crystal & symmetry & system & functional & remark & result \\
\hline
RuAl & Pm-3m, #221 & free-standing (110) slab, 0.42 nm thick,, 2 atomic layers thick, [001] transport direction, T = 300 K & PBEsol on rescaled r2SCAN geometries & not checked against measurements & width-normalized ballistic conductance at ΔEF = -0.2 eV 5.90 G₀/nm; width-normalized ballistic conductance at ΔEF = -0.1 eV 5.70 G₀/nm; width-normalized ballistic conductance at ΔEF = +0.1 eV 4.52 G₀/nm; width-normalized ballistic conductance at ΔEF = +0.2 eV 4.32 G₀/nm \\
Pt & Fm-3m, #225 & free-standing (111) slab, 0.68 nm thick,, 3 atomic layers thick, [1-21] transport direction, T = 300 K & r2SCAN on rescaled PBEsol geometries & not checked against measurements & width-normalized ballistic conductance at ΔEF = -0.2 eV 17.1 G₀/nm; width-normalized ballistic conductance at ΔEF = -0.1 eV 17.2 G₀/nm; width-normalized ballistic conductance at ΔEF = +0.1 eV 13.9 G₀/nm; width-normalized ballistic conductance at ΔEF = +0.2 eV 13.9 G₀/nm \\
WC & P-6m2, #187 & free-standing (11-20) slab, 1.17 nm thick,, 8 atomic layers thick, [0001] transport direction, T = 300 K & PBEsol on rescaled r2SCAN geometries & not checked against measurements; functionals differ widely on its moments & width-normalized ballistic conductance at ΔEF = -0.2 eV 5.59 G₀/nm; width-normalized ballistic conductance at ΔEF = -0.1 eV 5.82 G₀/nm; width-normalized ballistic conductance at ΔEF = +0.1 eV 9.78 G₀/nm; width-normalized ballistic conductance at ΔEF = +0.2 eV 9.81 G₀/nm \\
Os & P6_3/mmc, #194 & free-standing (0001) slab, 1.73 nm thick,, 8 atomic layers thick, [11-20] transport direction, T = 300 K & DFT-r2SCAN & not checked against measurements & Sharvin conductance per unit width 29.5 G₀/nm; Sharvin conductance per unit area 1.32 ×10¹⁵ S/m²; area-normalized ballistic conductance relative to bulk 1.13; σ/σ_bulk in the constant relaxation time approximation with τ = τ_bulk 1.01 \\
NiSi & Pnma, #62 & free-standing (001) slab, 3.06 nm thick,, [010] transport at 300 K, 44 atomic layers, two Si-terminated surfaces with an as-cut outer Si–Ni interlayer distance of 0.59 Å & PBEsol on rescaled r2SCAN geometries & not checked against measurements; a slightly lower magnetic state may exist & width-normalized ballistic conductance at ΔEF = -0.2 eV 19.0 G₀/nm; width-normalized ballistic conductance at ΔEF = -0.1 eV 20.1 G₀/nm; width-normalized ballistic conductance at ΔEF = +0.1 eV 20.5 G₀/nm; width-normalized ballistic conductance at ΔEF = +0.2 eV 20.7 G₀/nm \\
Ru & P6_3/mmc, #194 & free-standing (10-10) slab, 0.23 nm thick,, 2-atomic-layer slab, Ru termination on both sides, each cut 0.78 Å above the adjacent layer, 300 K, current ∥ [1-210] & RPBE on rescaled r2SCAN geometries & not checked against measurements; the relaxation wasn't fully converged & width-normalized ballistic conductance at ΔEF = -0.2 eV 6.55 G₀/nm; width-normalized ballistic conductance at ΔEF = -0.1 eV 6.68 G₀/nm; width-normalized ballistic conductance at ΔEF = +0.1 eV 6.78 G₀/nm; width-normalized ballistic conductance at ΔEF = +0.2 eV 6.49 G₀/nm \\
MoP & P-6m2, #187 & free-standing (0001) slab, 1.43 nm thick,, conduction along [11-20] at 300 K, 9 layers of atoms, each face ending in molybdenum & PBEsol on rescaled r2SCAN geometries & not checked against measurements & width-normalized ballistic conductance at ΔEF = -0.2 eV 13.7 G₀/nm; width-normalized ballistic conductance at ΔEF = -0.1 eV 12.5 G₀/nm; width-normalized ballistic conductance at ΔEF = +0.1 eV 10.6 G₀/nm; width-normalized ballistic conductance at ΔEF = +0.2 eV 11.0 G₀/nm \\
Ir & Fm-3m & free-standing 0.77 nm thick (100) film, 4 atomic layers, 300 K, current along [011] & PBEsol + non-self-consistent spin-orbit coupling on rescaled r2SCAN geometries & not checked against measurements & width-normalized ballistic conductance at ΔEF = -0.2 eV 15.5 G₀/nm; width-normalized ballistic conductance at ΔEF = -0.1 eV 16.9 G₀/nm; width-normalized ballistic conductance at ΔEF = +0.1 eV 17.7 G₀/nm; width-normalized ballistic conductance at ΔEF = +0.2 eV 15.9 G₀/nm \\
Rh & Fm-3m & free-standing 1.14 nm thick (100) film, 6 atomic layers, 300 K, current along [001] & PBEsol on rescaled r2SCAN geometries & not checked against measurements & Sharvin conductance per unit width 28.2 G₀/nm; Sharvin conductance per unit area 1.93 ×10¹⁵ S/m²; area-normalized ballistic conductance relative to bulk 0.805; σ/σ_bulk in the constant relaxation time approximation with τ = τ_bulk 0.634 \\
Al3Sc & Pm-3m, #221 & free-standing (100) slab, 0.61 nm thick,, 3-atomic-layer slab, Al termination on both surfaces, ordered N overlayer adsorbed on the upper one at a coverage of 6 atoms/nm², 300 K, current ∥ [010] & RPBE on rescaled r2SCAN geometries & not checked against measurements & Sharvin conductance per unit width 2.84 G₀/nm; Sharvin conductance per unit area 0.354 ×10¹⁵ S/m²; area-normalized ballistic conductance relative to bulk 0.618; σ/σ_bulk in the constant relaxation time approximation with τ = τ_bulk 0.360; fraction of the adsorbate-free film's ballistic conductance along the same lattice direction 0.501 \\
IrAl & Pm-3m, #221 & free-standing (110) slab, 1.06 nm thick,, slab of 5 atomic layers, ordered N adlayer (7.9 atoms/nm²) on the top surface, 300 K, transport along [1-10] & PBEsol on rescaled r2SCAN geometries & not checked against measurements & width-normalized ballistic conductance at ΔEF = -0.2 eV 7.38 G₀/nm; width-normalized ballistic conductance at ΔEF = -0.1 eV 6.85 G₀/nm; width-normalized ballistic conductance at ΔEF = +0.1 eV 5.13 G₀/nm; width-normalized ballistic conductance at ΔEF = +0.2 eV 4.75 G₀/nm \\
Co & Fm-3m, #225 & free-standing (100) slab, 0.69 nm thick,, 4 atomic layers thick, [001] transport direction, T = 300 K & RPBE on rescaled PBEsol geometries & not checked against measurements; a lower magnetic state may have been missed & Sharvin conductance per unit width 13.3 G₀/nm; Sharvin conductance per unit area 1.45 ×10¹⁵ S/m²; area-normalized ballistic conductance relative to bulk 0.881; σ/σ_bulk in the constant relaxation time approximation with τ = τ_bulk 0.971; majority-spin ballistic conductance fraction G_maj/(G_maj + G_min) 36 % \\
TiSi2 & Fddd & free-standing 0.64 nm thick (001) film, with a the shortest axis and c the longest, 3 atomic layers, with 5.1 F atoms/nm² adsorbed in an ordered layer on the top face, 300 K, current along [100] & RPBE on rescaled r2SCAN geometries & not checked against measurements; functionals differ widely on its moments & width-normalized ballistic conductance at ΔEF = -0.2 eV 3.08 G₀/nm; width-normalized ballistic conductance at ΔEF = -0.1 eV 3.17 G₀/nm; width-normalized ballistic conductance at ΔEF = +0.1 eV 4.40 G₀/nm; width-normalized ballistic conductance at ΔEF = +0.2 eV 5.32 G₀/nm \\
RhAl & Pm-3m, #221 & free-standing (110) slab, 2.95 nm thick,, 14 atomic layers thick, [001] transport direction, T = 300 K & PBEsol on rescaled r2SCAN geometries & not checked against measurements & width-normalized ballistic conductance at ΔEF = -0.2 eV 17.6 G₀/nm; width-normalized ballistic conductance at ΔEF = -0.1 eV 18.4 G₀/nm; width-normalized ballistic conductance at ΔEF = +0.1 eV 20.0 G₀/nm; width-normalized ballistic conductance at ΔEF = +0.2 eV 22.0 G₀/nm \\
RuSi & Pm-3m & free-standing 0.42 nm thick (111) film, 5 atomic layers, both faces Si-terminated, 300 K, current along [10-1] & PBEsol + non-self-consistent spin-orbit coupling on rescaled r2SCAN geometries & not checked against measurements & Sharvin conductance per unit width 4.73 G₀/nm; Sharvin conductance per unit area 0.873 ×10¹⁵ S/m²; area-normalized ballistic conductance relative to bulk 2.03; σ/σ_bulk in the constant relaxation time approximation with τ = τ_bulk 1.30 \\
CuAl2 & I4/mcm, #140 & free-standing (110) slab, 1.41 nm thick,, 13-layer slab, Al-terminated on both sides, outermost Al–Al interlayer spacing 1.35 Å before relaxation, transport along [001] at 300 K & DFT-r2SCAN & not checked against measurements & Sharvin conductance per unit width 14.2 G₀/nm; Sharvin conductance per unit area 0.781 ×10¹⁵ S/m²; area-normalized ballistic conductance relative to bulk 0.701; σ/σ_bulk in the constant relaxation time approximation with τ = τ_bulk 0.538 \\
PtAl & P2_13, #198 & free-standing (100) slab, 2.93 nm thick,, 24-atomic-layer slab, Al/Pt termination on both sides, each cleaved 0.92 Å above the next Al/Pt layer, in-plane current along the less conductive <100> direction at 300 K & PBEsol on rescaled r2SCAN geometries & not checked against measurements & Sharvin conductance per unit width 6.54 G₀/nm; Sharvin conductance per unit area 0.173 ×10¹⁵ S/m²; area-normalized ballistic conductance relative to bulk 0.830; σ/σ_bulk in the constant relaxation time approximation with τ = τ_bulk 0.850 \\
NiAl & Pm-3m & free-standing 0.61 nm thick (110) film, 3 atomic layers, with 8.6 O atoms/nm² adsorbed in an ordered layer on the top face, 300 K, current along [001] & RPBE on rescaled r2SCAN geometries & not checked against measurements & Sharvin conductance per unit width 6.44 G₀/nm; Sharvin conductance per unit area 0.807 ×10¹⁵ S/m²; area-normalized ballistic conductance relative to bulk 0.836; σ/σ_bulk in the constant relaxation time approximation with τ = τ_bulk 0.522; fraction of the adsorbate-free film's ballistic conductance along the same lattice direction 0.698 \\
Ta & Im-3m, #229 & free-standing (110) slab, 1.4 nm thick,, 6 atomic layers thick, [1-1-1] transport direction, T = 300 K & RPBE on rescaled r2SCAN geometries & not checked against measurements & width-normalized ballistic conductance at ΔEF = -0.2 eV 25.5 G₀/nm; width-normalized ballistic conductance at ΔEF = -0.1 eV 24.2 G₀/nm; width-normalized ballistic conductance at ΔEF = +0.1 eV 23.8 G₀/nm; width-normalized ballistic conductance at ΔEF = +0.2 eV 22.3 G₀/nm \\
Ag & Fm-3m, #225 & free-standing (100) slab, 3.08 nm thick,, 15 atomic layers thick, [001] transport direction, T = 300 K & PBEsol + non-self-consistent spin-orbit coupling on rescaled r2SCAN geometries & not checked against measurements & width-normalized ballistic conductance at ΔEF = -0.2 eV 32.4 G₀/nm; width-normalized ballistic conductance at ΔEF = -0.1 eV 32.6 G₀/nm; width-normalized ballistic conductance at ΔEF = +0.1 eV 33.6 G₀/nm; width-normalized ballistic conductance at ΔEF = +0.2 eV 33.9 G₀/nm \\
Mo & Im-3m, #229 & free-standing (111) slab, 1.18 nm thick,, 13 atomic layers thick, [10-1] transport direction, T = 300 K & PBEsol on rescaled r2SCAN geometries & not checked against measurements & width-normalized ballistic conductance at ΔEF = -0.2 eV 10.2 G₀/nm; width-normalized ballistic conductance at ΔEF = -0.1 eV 9.46 G₀/nm; width-normalized ballistic conductance at ΔEF = +0.1 eV 6.90 G₀/nm; width-normalized ballistic conductance at ΔEF = +0.2 eV 8.27 G₀/nm \\
Al3Ti & I4/mmm, #139 & free-standing (101) slab, 0.44 nm thick,, D022 structure, 5 atomic layers, both faces Al-terminated and cut 0.87 Å above the next Al layer, 300 K, current along [1-1-1] & DFT-r2SCAN & not checked against measurements; magnetic here, unlike the bulk, perhaps spuriously; functionals differ widely on its moments & Sharvin conductance per unit width 2.57 G₀/nm; Sharvin conductance per unit area 0.457 ×10¹⁵ S/m²; area-normalized ballistic conductance relative to bulk 0.886; σ/σ_bulk in the constant relaxation time approximation with τ = τ_bulk 0.927; majority-spin ballistic conductance fraction G_maj/(G_maj + G_min) 60 % \\
CoSi & P2_13, #198 & free-standing (100) slab, 0.66 nm thick,, 12-atomic-layer slab, both sides Co/Si-terminated and cleaved 0.87 Å above the next Co/Si plane, top side covered by an ordered F overlayer (5.2 atoms nm⁻²), at 300 K, current parallel to the less conductive in-plane <100> axis & DFT-r2SCAN & not checked against measurements; magnetic here, unlike the bulk, perhaps spuriously; functionals differ widely on its moments & Sharvin conductance per unit width 2.24 G₀/nm; Sharvin conductance per unit area 0.264 ×10¹⁵ S/m²; area-normalized ballistic conductance relative to bulk 4.02; σ/σ_bulk in the constant relaxation time approximation with τ = τ_bulk 4.89; majority-spin ballistic conductance fraction G_maj/(G_maj + G_min) 75 %; fraction of the adsorbate-free film's ballistic conductance along the same lattice direction 0.699 \\
NiSi2 & Fm-3m & free-standing 1.71 nm thick (110) film, 9 atomic layers, 300 K, current along [1-10] & PBEsol on rescaled r2SCAN geometries & not checked against measurements & Sharvin conductance per unit width 10.1 G₀/nm; Sharvin conductance per unit area 0.454 ×10¹⁵ S/m²; area-normalized ballistic conductance relative to bulk 0.778; σ/σ_bulk in the constant relaxation time approximation with τ = τ_bulk 0.604 \\